| formula | space group | case | theory | remark | result |
|---|---|---|---|---|---|
| cubic boron monoarsenide | - | interstitial Cl atom (Cl_i), charge +1, defect conc. 1E20 cm-3, w/o free-carrier scattering | r²SCAN + T-matrix and Boltzmann transport | this method missed its lab check on dopants that give free carriers; rough, as an atom is too loosely held to be harmonic | mean phonon-defect scattering rate (1.5 THz) 0.99 ns⁻¹; mean phonon-defect scattering rate (2 THz) 110 ns⁻¹; mean phonon-defect scattering rate (3 THz) 6.7 ns⁻¹; mean phonon-defect scattering rate (4 THz) 58 ns⁻¹; mean phonon-defect scattering rate (6 THz) 65 ns⁻¹; mean phonon-defect scattering rate (8 THz) 65 ns⁻¹ |
| ZnInGaO4 | R3m | W on Zn's site, ordered model, charge +4, no free-carrier scattering, 1e20 defects/cm³ | PBEsol (partly with r²SCAN force constants) + T-matrix and Boltzmann transport | the same calculation in r2SCAN missed its lab check on dopants that give free carriers; the defect's scattering is probably a little low; the real, disordered material conducts heat much less well | mean phonon-defect scattering rate (0.5 THz) 0.10 ns⁻¹; mean phonon-defect scattering rate (1 THz) 2.2 ns⁻¹ |
| β-carborundum | - | interstitial Cr atom (Cr_i), defect charge +1, spin moment 5 μ_B, concentration 1·10²⁰ cm⁻³, neglecting scattering by free electrons and holes | HSE06 (partly with r²SCAN force constants) + T-matrix and Boltzmann transport | the same calculation in r2SCAN missed its lab check on dopants that give free carriers; the defect's scattering is probably a little low; leaves out scattering by the defect's spin or reorientation | mean phonon-defect scattering rate (2 THz) 0.37 ns⁻¹; mean phonon-defect scattering rate (3 THz) 2.5 ns⁻¹; mean phonon-defect scattering rate (4 THz) 12 ns⁻¹; mean phonon-defect scattering rate (6 THz) 190 ns⁻¹; mean phonon-defect scattering rate (8 THz) 160 ns⁻¹; mean phonon-defect scattering rate (12 THz) 140 ns⁻¹ |
| β-trisilicon tetranitride | - | interstitial Fe atom (Fe_i), 1×10^20 uncharged defects per cm³, each with 2 unpaired electrons | PBEsol (partly with r²SCAN force constants) + T-matrix and Boltzmann transport | the same calculation in r2SCAN missed its lab check; leaves out scattering by the defect's spin or reorientation; this method makes the pure crystal's conductivity far too high; rough, as an atom is too loosely held to be harmonic | mean phonon-defect scattering rate (2 THz) 120 ns⁻¹; mean phonon-defect scattering rate (3 THz) 4.5 ns⁻¹; mean phonon-defect scattering rate (4 THz) 6.8 ns⁻¹; mean phonon-defect scattering rate (6 THz) 40 ns⁻¹; mean phonon-defect scattering rate (8 THz) 120 ns⁻¹; mean phonon-defect scattering rate (12 THz) 120 ns⁻¹ |
| β-gallium sesquioxide | - | interstitial Zn atom (Zn_i), charge +2, defect conc. 1E20 cm-3, w/o free-carrier scattering | HSE06 (partly with r²SCAN force constants) + T-matrix and Boltzmann transport | the same calculation in r2SCAN missed its lab check on dopants that give free carriers; the defect's scattering is probably a little low | mean phonon-defect scattering rate (1.5 THz) 12 ns⁻¹; mean phonon-defect scattering rate (2 THz) 83 ns⁻¹; mean phonon-defect scattering rate (3 THz) 190 ns⁻¹; mean phonon-defect scattering rate (4 THz) 160 ns⁻¹; mean phonon-defect scattering rate (6 THz) 150 ns⁻¹ |
| c-boron monophosphide | - | interstitial Ti atom (Ti_i), defect charge +1, spin moment 3 μ_B, concentration 1·10²⁰ cm⁻³, neglecting scattering by free electrons and holes | PBEsol (partly with r²SCAN force constants) + T-matrix and Boltzmann transport | the same calculation in r2SCAN missed its lab check on dopants that give free carriers; leaves out scattering by the defect's spin or reorientation | mean phonon-defect scattering rate (1.5 THz) 0.13 ns⁻¹; mean phonon-defect scattering rate (2 THz) 0.43 ns⁻¹; mean phonon-defect scattering rate (3 THz) 2.4 ns⁻¹; mean phonon-defect scattering rate (4 THz) 8.7 ns⁻¹; mean phonon-defect scattering rate (6 THz) 70 ns⁻¹; mean phonon-defect scattering rate (8 THz) 180 ns⁻¹ |
| sapphire (aluminum(III) oxide) | - | substitutional S impurity at the O site (SO), 1×10²⁰ cm⁻³ defects in the +4 charge state, S displaced on relaxation into an interstitial–vacancy-like pair, without phonon–carrier scattering | r²SCAN + T-matrix and Boltzmann transport | this method missed its lab check on dopants that give free carriers; the defect's scattering is probably a little low | mean phonon-defect scattering rate (2 THz) 4.2 ns⁻¹; mean phonon-defect scattering rate (3 THz) 27 ns⁻¹; mean phonon-defect scattering rate (4 THz) 180 ns⁻¹; mean phonon-defect scattering rate (6 THz) 330 ns⁻¹; mean phonon-defect scattering rate (8 THz) 310 ns⁻¹; mean phonon-defect scattering rate (12 THz) 290 ns⁻¹ |
| wurtzite GaN | P63mc | Au on Ga's site, charge -2, no free-carrier scattering, 1e20 defects/cm³ | PBEsol (partly with r²SCAN force constants) + T-matrix and Boltzmann transport | the same calculation in r2SCAN missed its lab check on dopants that give free carriers; the defect's scattering is probably a little low; from a small supercell, whose images affect the defect strongly; rough, as an atom is too loosely held to be harmonic | mean phonon-defect scattering rate (1 THz) 11 ns⁻¹; mean phonon-defect scattering rate (1.5 THz) 130 ns⁻¹; mean phonon-defect scattering rate (2 THz) 130 ns⁻¹; mean phonon-defect scattering rate (3 THz) 27 ns⁻¹; mean phonon-defect scattering rate (4 THz) 98 ns⁻¹; mean phonon-defect scattering rate (6 THz) 84 ns⁻¹ |
| zinc monoxide (ZnO) | - | substitutional Cr impurity at the Zn site (CrZn), defect charge +1, spin moment 3 μ_B, concentration 1·10²⁰ cm⁻³, neglecting scattering by free electrons and holes | r²SCAN + T-matrix and Boltzmann transport | this method missed its lab check on dopants that give free carriers; the defect's scattering is probably a little low; leaves out scattering by the defect's spin or reorientation | mean phonon-defect scattering rate (1.5 THz) 9.8 ns⁻¹; mean phonon-defect scattering rate (2 THz) 35 ns⁻¹; mean phonon-defect scattering rate (3 THz) 28 ns⁻¹; mean phonon-defect scattering rate (4 THz) 22 ns⁻¹ |
| zinc telluride (ZnTe) | - | substitutional Ge impurity at the Zn site (GeZn), charge state 0, 1×10²⁰ defects per cm³ | HSE06 (partly with r²SCAN force constants) + T-matrix and Boltzmann transport | the same calculation in r2SCAN missed its lab check; from a small supercell, whose images affect the defect strongly | mean phonon-defect scattering rate (0.5 THz) 1.7 ns⁻¹; mean phonon-defect scattering rate (1 THz) 210 ns⁻¹; mean phonon-defect scattering rate (1.5 THz) 61 ns⁻¹; mean phonon-defect scattering rate (2 THz) 36 ns⁻¹ |
| magnesium monoxide (MgO) | - | interstitial Cu atom (Cu_i), charge state +2, 1 unpaired electron, free-carrier scattering neglected, defect concentration 1 × 10²⁰ cm⁻³ | r²SCAN + T-matrix and Boltzmann transport | this method missed its lab check on dopants that give free carriers; the defect's scattering is probably a little low; leaves out scattering by the defect's spin or reorientation | mean phonon-defect scattering rate (2 THz) 320 ns⁻¹; mean phonon-defect scattering rate (3 THz) 290 ns⁻¹; mean phonon-defect scattering rate (4 THz) 330 ns⁻¹; mean phonon-defect scattering rate (6 THz) 240 ns⁻¹; mean phonon-defect scattering rate (8 THz) 220 ns⁻¹; mean phonon-defect scattering rate (12 THz) 280 ns⁻¹ |
| diamond cubic Si | Fd-3m | interstitial Al, charge +2, 1 unpaired electron, no free-carrier scattering, 1e20 defects/cm³ | r²SCAN + T-matrix and Boltzmann transport | this method missed its lab check on dopants that give free carriers; leaves out scattering by the defect's spin or reorientation | mean phonon-defect scattering rate (1 THz) 0.034 ns⁻¹; mean phonon-defect scattering rate (1.5 THz) 0.21 ns⁻¹; mean phonon-defect scattering rate (2 THz) 0.91 ns⁻¹; mean phonon-defect scattering rate (3 THz) 18 ns⁻¹; mean phonon-defect scattering rate (4 THz) 76 ns⁻¹; mean phonon-defect scattering rate (6 THz) 62 ns⁻¹ |
| c-boron nitride | - | interstitial Fe atom (Fe_i), charge state -1, 1 unpaired electron, free-carrier scattering neglected, defect concentration 1 × 10²⁰ cm⁻³ | HSE06 (partly with r²SCAN force constants) + T-matrix and Boltzmann transport | the same calculation in r2SCAN missed its lab check on dopants that give free carriers; the defect's scattering is probably a little low; leaves out scattering by the defect's spin or reorientation; from a small supercell, whose images affect the defect strongly | mean phonon-defect scattering rate (3 THz) 3.0 ns⁻¹; mean phonon-defect scattering rate (4 THz) 340 ns⁻¹; mean phonon-defect scattering rate (6 THz) 40 ns⁻¹; mean phonon-defect scattering rate (8 THz) 280 ns⁻¹; mean phonon-defect scattering rate (12 THz) 250 ns⁻¹; mean phonon-defect scattering rate (16 THz) 220 ns⁻¹ |
| aluminium nitride (AlN) | - | substitutional Ce impurity at the Al site (CeAl), neutral charge state, 1 unpaired electron, defect concentration 1 × 10²⁰ cm⁻³ | PBEsol (partly with r²SCAN force constants) + T-matrix and Boltzmann transport | the same calculation in r2SCAN missed its lab check; leaves out scattering by the defect's spin or reorientation; sensitive to a small gap between the defect's levels | mean phonon-defect scattering rate (2 THz) 13 ns⁻¹; mean phonon-defect scattering rate (3 THz) 750 ns⁻¹; mean phonon-defect scattering rate (4 THz) 140 ns⁻¹; mean phonon-defect scattering rate (6 THz) 87 ns⁻¹; mean phonon-defect scattering rate (8 THz) 120 ns⁻¹; mean phonon-defect scattering rate (12 THz) 94 ns⁻¹ |
| cubic diindium trioxide | - | substitutional B impurity at the In site (BIn), In site symmetry C2, defect charge +2, B off-site, excl. free-carrier scattering, N_def = 1e20 cm^-3 | HSE06 (partly with r²SCAN force constants) + T-matrix and Boltzmann transport | the same calculation in r2SCAN missed its lab check on dopants that give free carriers; the defect's scattering is probably a little low | mean phonon-defect scattering rate (0.5 THz) 0.14 ns⁻¹; mean phonon-defect scattering rate (1 THz) 2.4 ns⁻¹; mean phonon-defect scattering rate (1.5 THz) 14 ns⁻¹; mean phonon-defect scattering rate (2 THz) 51 ns⁻¹; mean phonon-defect scattering rate (3 THz) 130 ns⁻¹; mean phonon-defect scattering rate (4 THz) 130 ns⁻¹ |